| Crystal | Symmetry | Case | Method | Remark | Result | observed |
|---|---|---|---|---|---|---|
| Sr<sub>2</sub>SnHfO<sub>6</sub> | P4/mmm | external pressure of 8 GPa | DFT (PBEsol) | - | theoretical minimum direct energy gap 3.284 eV | - |
| Mg<sub>4</sub>SeTe<sub>3</sub> | P3m1 | under biaxial strain of -1% in the (0001) plane | DFT-LDA | - | static k value 8 | - |
| Zr<sub>2</sub>SSe<sub>3</sub> | - | 2D form, at the lattice parameters of Mo<sub>2</sub>SSe<sub>3</sub> | DFT-LDA | doubtful | density of electronic states g(E) within roughly 0.2 eV on either side of the Fermi level 0.438 states/eV per atom | - |
| CsAg<sub>2</sub>In<sub>2</sub>As<sub>3</sub> | P-4m2 | - | SevenNet-0 (machine-learned potential) | - | atomic volume 28 Å³/atom | - |
| InGa6AlN8 | Pm | -1% biaxial strain in the (010) plane | HSE06@PBE | - | theoretical minimum direct energy gap 2.885 eV | - |
| VZrSe<sub>4</sub> | - | 2D form, both in-plane lattice constants changed by +3.6% | DFT (PBE) | - | mean nearest-neighbour distance 2.597 Å; thickness between the outermost atoms 3.126 Å; d<sub>min</sub>(V–first shell) 2.571 Å; maximum distance from V to its first-shell neighbors 2.588 Å | - |
| Sc4O3S3 | P2/m | - | r²SCAN+D3(BJ) | - | ΔH<sub>f</sub> -2.7 eV per atom | - |
| InAlZnO<sub>4</sub> | R3m | - | SCAN | - | hole effective mass m<sub>h</sub>* harmonically averaged over directions 2.249 mₑ | - |
| NiAs-type MoN | P63/mmc | +1% uniaxial strain along [0001] | WC | - | theoretical bandgap energy 0.0 eV | unstrained MoN (hexagonal, ordered, P63mc): band gap 0 eV (a metal, no gap) |
| CdHgSSe | R3m | external pressure of 4 GPa | DFT (PBEsol) | - | unit-cell parameter a 4.148 Å; c lattice constant 20.34 Å; theoretical density 6.972 g/cm^3; mean nearest-neighbour distance 2.518 Å; d<sub>min</sub>(Hg–first shell) 2.493 Å; maximum distance from Hg to its first-shell neighbors 2.588 Å | - |
| Cu2Se | Cmcm | - | SevenNet-l3i5 (machine-learned potential) | - | ΔH<sub>f</sub> 0.0 eV per atom | Cu2Se (phase not stated): formation enthalpy -59 kJ/mol (298 K) |
| Y2Fe2AlSb | Amm2 | - | RPBE | - | magnetization M 0.5 μB/atom | - |
| MoFe<sub>2</sub>B<sub>4</sub> | Immm | [010] axis strained uniaxially by -1.5% | DFT (PBEsol) | - | magnetization M 0.2 μB/atom | - |
| Al<sub>2</sub>AsSb | P3m1 | - | DFT (PBEsol) | - | theoretical density 3.999 g/cm^3; mean nearest-neighbour distance 2.521 Å; unit-cell parameter a 4.177 Å; c lattice constant 6.889 Å; ⟨d⟩ from the Al site to its 4 NNs 2.569 Å | - |
| Hf<sub>2</sub>Ta<sub>3</sub>WC<sub>6</sub> | C2 | - | DFT (PBE) | - | density of electronic states g(E) within roughly 0.4 eV on either side of the Fermi level 0.299 states/eV per atom | - |
| Na<sub>2</sub>NiAlF<sub>7</sub> | Imma | - | DFT (r2SCAN) | - | theoretical gap between occupied and unoccupied bands at the sampled k-points (may overestimate the band gap, reported as 0 below 0.1 eV) 3.51 eV | - |